Simulation summary

1. MoTc2Ga (P42/mmc), spin-orbit: if heavy: isotropic Eliashberg theory in r2SCAN T_c (isotropic Migdal–Eliashberg) 2.0 K
2. Zr6AlO (R-3): isotropic Eliashberg theory in r2SCAN T_c (isotropic Migdal–Eliashberg) 2.6 K
3. Zr8Re (R-3), spin-orbit: if heavy: Eliashberg theory (on r2SCAN's linear response, with PBEsol's spin-orbit correction) T_c (isotropic Migdal–Eliashberg) 11.4 K, anisotropic Eliashberg T_c (r2SCAN, with any spin-orbit correction) 11.0 K, electron-phonon coupling strength 1.51, ω_log (r2SCAN, with any SOC correction) 8.6 meV, γ (r2SCAN, with SOC correction if any) 64.19 mJ/(mol K²), London magnetic penetration depth of the defect-free crystal (r2SCAN plus any SOC correction) 101 nm
4. MnP-type palladium monosilicide, spin-orbit: if heavy: isotropic Eliashberg theory in r2SCAN T_c (isotropic Migdal–Eliashberg) 0.1 K; vs measured: superconducting temperature 0.93 K (B31)
5. Sc8O7N (Fm-3m): isotropic Eliashberg theory in r2SCAN T_c (isotropic Migdal–Eliashberg) 3.8 K
6. CoNiGe4 (P4/mmm), spin-orbit: if heavy: isotropic Eliashberg theory in r2SCAN T_c (isotropic Migdal–Eliashberg) 0.0 K
7. Nb3VB8 (P6/mmm), spin-orbit: if heavy: isotropic Eliashberg theory in r2SCAN T_c (isotropic Migdal–Eliashberg) 9.1 K
8. Zr6AuIn (F4132), spin-orbit: if heavy: Eliashberg theory (on r2SCAN's linear response, with PBEsol's spin-orbit correction) T_c (isotropic Migdal–Eliashberg) 0.3 K, anisotropic Eliashberg T_c (r2SCAN, with any spin-orbit correction) 0.3 K, electron-phonon coupling strength 0.41, ω_log (r2SCAN, with any SOC correction) 14.4 meV, γ (r2SCAN, with SOC correction if any) 20.82 mJ/(mol K²), London magnetic penetration depth of the defect-free crystal (r2SCAN plus any SOC correction) 85 nm